- V2MnLi6F18 (P1, triclinic): PBE+U formation energy per atom -3.07 eV atom⁻¹